Simulation summary

| formula | method | remark | reaction energy (each species adsorbed separately) [eV] |
|---|---|---|---|
| transfer of one H atom from adsorbed cyclo[CH<sub>2</sub>CHCHCHCHCH] to the Ru(0001) surface to leave adsorbed C<sub>6</sub>H<sub>6</sub> | r2SCAN+rVV10//rev-vdW-DF2 | not checked against measurements | -0.70 |
| the reaction CH2CHCCH* → CHCHCCH* + H* on Si-terminated hexagonal MoSi2(10-11) | rev-vdW-DF2 | not checked against measurements | 0.11 |
| the reaction Al(C2H5)2Cl* → Al(C2H5)Cl* + C2H5* on Al/Sc-terminated Al3Sc(111) | RPBE//rev-vdW-DF2 | this method puts whole depositions too far uphill | -0.09 |
| SiI(CH<sub>3</sub>)<sub>3</sub>* → SiI(CH<sub>3</sub>)<sub>2</sub>* + CH<sub>3</sub>* on Mo(110) | r2SCAN+rVV10//rev-vdW-DF2 | not checked against measurements | 0.73 |